compound, space group, functional, result
LiAc₂SbO₆, C2/m, r2SCAN meta-GGA, electron m* (∥ b) 0.49 m_0; effective mass of conduction electrons along a direction inclined 15° to the reciprocal lattice vector a* 0.57 m_0; effective mass of electrons at an angle of 15° to the crystallographic c axis 0.60 m_0
TlIBr₄, C2/c, r2SCAN+rVV10, electron m* (∥ b) 1.1 m_0; effective mass of electrons at an angle of 16° to the crystallographic c axis 1.1 m_0; effective mass of conduction electrons along a direction inclined 16° to the reciprocal lattice vector a* 1.4 m_0
Rb₃Tm₂ScTe₆, C2/m, r2SCAN+rVV10, electron effective mass along a direction 2° from the reciprocal axis c* 0.95 m_0; electron mass transverse to that direction 0.50 m_0
C11H11BrN2O2S, P-1, r2SCAN+rVV10, effective electron mass at 19° to the [1−11] direction 3.0 m_0; effective electron mass at 20° to the [10−1] direction 7.8 m_0; effective electron mass at 17° to the [111] direction 20 m_0
Li3FeIn2O6, C2/m, r2SCAN+U, electron m* (∥ b) 3.0 m_0; electron effective mass along the a axis 5.3 m_0
Na₂HPO₄, P2₁, r2SCAN meta-GGA, electron m* (∥ b) 0.49 m_0; electron effective mass in a direction tilted 3 degrees from the a axis 0.51 m_0; electron effective mass along a direction 3° from the reciprocal axis c* 0.54 m_0
ZnBe₂Cl₆, C2/c, r2SCAN meta-GGA, effective mass of conduction electrons along a direction inclined 6° to the reciprocal lattice vector a* 0.53 m_0; electron m* (∥ b) 0.70 m_0; effective mass of electrons at an angle of 6° to the crystallographic c axis 1.7 m_0
Na2Mn(SeO4)2·2H2O, P21/c, r2SCAN+U, effective mass of electrons at an angle of 6° to the crystallographic c axis 0.51 m_0; electron m* (∥ b) 0.57 m_0; effective mass of conduction electrons along a direction inclined 6° to the reciprocal lattice vector a* 0.58 m_0
C₉H₁₇B₁₀NO, P-1, r2SCAN+rVV10, effective electron mass at 13° to the [1−10] direction 4.5 m_0; effective electron mass at 25° to the [111] direction 9.0 m_0
BaSr₂MnO₅, I4/mcm, r2SCAN+U, electron effective mass along [001] 29 m_0
Ag3Sc3ZrTe8, R-3m, r2SCAN+rVV10, m_e* in the ab plane 0.72 m_0; electron effective mass along [001] 0.60 m_0
V₄O₅F₇, P1, r2SCAN+U, electron effective mass in a direction tilted 3 degrees from the a axis 0.99 m_0; effective electron mass at 28° to the [01−1] direction 2.2 m_0
RaSbO₂I, Cmcm, r2SCAN+rVV10, electron effective mass along [001] 0.57 m_0; electron effective mass along the a axis 0.82 m_0; electron m* (∥ b) 0.90 m_0
HfTi2Pt4Sb4, I-42m, r2SCAN meta-GGA, m_e* in the ab plane 1.9 m_0; electron effective mass along [001] 0.53 m_0
Cs₃RbMo₂S₈, P-3m1, r2SCAN+rVV10, m_e* in the ab plane 1.6 m_0; electron effective mass along [001] 2.8 m_0
K₂Cu₃CoF₁₂, P-1, r2SCAN+U, conduction-band effective mass at 3° to the b direction 0.99 m_0; electron effective mass along a direction 24° from the reciprocal axis c* 23 m_0; effective mass of conduction electrons along a direction inclined 10° to the reciprocal lattice vector a* 46 m_0